We ran DFT (r2SCAN) on substitutional Be on the Zr site in amorphous Zr41Si11N48 (mean value over the sites sampled) (remark: not checked against measurements; a learned potential made the glass; only 1 site gave a value; sites were chosen for an easy hop of the host's atom) and found that its E_b(solute–V_Zr), neighbouring pair, positive for attraction is -0.66 eV and its ΔQ relative to Zr self-diffusion (ΔE_m − E_b, vacancy mechanism, E_b > 0 for attraction) is -0.28 eV. We ran hybrid DFT (HSE06) on chromium at the titanium position in rutile (TiO2) (charge +1, spin 1/2, about C1 symmetry, nucleus: Ti with 6 O at 1.90 to 2.01 Å, 2.94 Å from the atom with the most spin) and found that its Voronoi spin population of the atom is 0.006 electrons, its s-orbital spin population in the atom's PAW sphere is 0.002 electrons, its spin-up minus spin-down p occupation in the atom's PAW sphere is 0.002 electrons and its integrated d spin density inside the atomic PAW sphere is 0.004 electrons. When substitutional Si on the C site near the SiO2/4H-SiC(1-100) interface (2.1 Å into the 4H-SiC from interface 2, at a site bonded to 4 Si, Fermi level at the VBM of 4H-SiC, against Si and graphite) is calculated with hybrid DFT (HSE06) (remark: one site in one model; not checked against measurements), the formation energy (q = +1) is 4.04 eV and the formation energy (q = 0) is 4.39 eV. We ran hybrid DFT (HSE06) on a Si vacancy near the SiO2/Si0.75Ge0.25(110) interface (Si0.75Ge0.25 strained to Si) (6.5 Å from interface 2 on the Si0.75Ge0.25 side, 2×Ge + 2×Si neighbours, ε_F at the Si0.75Ge0.25 VBM, vs. Si) (remark: one site in one model; a nearby site is lower; a lower state of another sort isn't counted; not checked against measurements) and found that its formation energy (q = -2) is 4.84 eV.